First-principles data

We ran vdW-DF-cx on Bi2Pb4Se (R-3m) and found that its formation energy is -0.07 eV/atom. We ran DFT-PBEsol on MgSc2 (I4/mmm) and found that its formation energy is -0.02 eV/atom. When InHgMg (P4mm) is calculated with DFT-PBEsol, the formation energy is -0.16 eV/atom. We ran DFT-r2SCAN on OsBaB (P4/nmm) (wavelength: 1000, thickness: 10) and found that its yellowness b* is -1, its chroma C* is 4, its share of sunlight that a flat surface absorbs is 66 %, its transmittance of daylight through a film 10 nm thick is 54 %, its width of the hyperbolic range of photon energy is 0.00 eV and its contrast of the reflectance between polarisations at 1000 nm is 12 points. Experiment gives LiF (NaCl structure, Fm-3m) a band gap of 13.6 eV. We ran DFT-HSE06 on LiF (I41md) and found that its calculated band gap is 8.36 eV. We ran r2SCAN+rVV10 on Zn3Au3Cs2 (P3m1) and found that its formation energy is -0.23 eV/atom. When BiMgO2Br (Cmcm) is calculated with DFT-HSE06, the calculated band gap is 4.20 eV. When Hf2CrInSe6 (R-3) is calculated with DFT-r2SCAN, the hole mass in the heaviest direction is 1.65 mₑ, the holes' distance to the next band at their edge is 0.11 eV, the electrons' least distance to the next band, among the states near their edge is 0.40 eV and the holes' least distance to the next band, among the states near their edge is 0.01 eV. When Zr6CoSn2 (P-62m) is calculated with DFT-r2SCAN, the plasma energy in r2SCAN is 3.77 eV, the resistivity at 300 K of a square wire 8 nm wide in r2SCAN is 32.5 μΩ cm, the phonon-limited resistivity at 77 K by Ziman's formula in r2SCAN is 11.91 μΩ cm, the rise of the phonon-limited resistivity with temperature at 300 K in r2SCAN is 0.35 % per K, the Drude lifetime of the electrons at 300 K in r2SCAN is 5.4 fs and the ratio of the highest to the lowest resistivity by direction in r2SCAN is 5.38. When NaHSe (R3m) is calculated with DFT-PBE, the density is 2.84 g/cm³, the energy above competing phases is -25 meV/atom and the cohesive energy is 2.57 eV/atom. We ran DFT-r2SCAN on CuAlS2O8 (C2/m) and found that its volume is 12.5 Å³/atom. When CaI3SCN (Pmn21) is calculated with r2SCAN+rVV10, the formation energy is -0.61 eV/atom. We ran DFT-r2SCAN on MoBa2O3F4 (Cc) and found that its density is 5.25 g/cm³, its energy above competing phases is -28 meV/atom and its cohesive energy is 5.54 eV/atom. When YTe (P63/mmc) is calculated with r2SCAN+rVV10, the density is 6.13 g/cm³, the cohesive energy is 4.98 eV/atom and the states at Fermi level is 0.629 per eV per atom. When Pb2Rb2Si4O11 (C2) is calculated with DFT-r2SCAN, the electronic permittivity is 2.79, the lowest optical vibration at Γ is 40 cm⁻¹ and the highest vibration at Γ, with the longitudinal shift is 1132 cm⁻¹. We ran DFT-r2SCAN on Cs2Zn(N3)4 (I-42m) and found that its formation energy is 0.08 eV/atom. We ran r2SCAN+rVV10 on ScTlS2 (R-3m) and found that its density is 5.69 g/cm³, its energy above competing phases is -27 meV/atom and its cohesive energy is 4.78 eV/atom. When Ga2ScCl4F (P4/mmm) is calculated with r2SCAN+rVV10, the calculated Kane energy of the transition across the least direct gap is 2.83 eV. When Li3Ge4Cl11 (C2) is calculated with r2SCAN+D4, the net magnetic moment is 0.00 μB/atom. We ran DFT (LDA) on LiKSeO3 (Cc) and found that its density is 3.03 g/cm³. When K2NiF4-type CoSr2O4 is calculated with DFT-r2SCAN, the density is 5.54 g/cm³, the energy above competing phases is 10 meV/atom, the cohesive energy is 5.11 eV/atom and the states at Fermi level is 0.29 per eV per atom. We ran r2SCAN+rVV10 on Mg2PBr (P3m1) and found that its calculated band gap is 2.43 eV. When ErSc3O6 (Ia-3) is calculated with r2SCAN, of the electrons alone, at long wavelengths, the refractive index is 2.037 and the birefringence is 0.000. We ran r2SCAN+rVV10 on KNa2Li2Bi4 (P4/mmm) and found that its net magnetic moment is 0.00 μB/atom.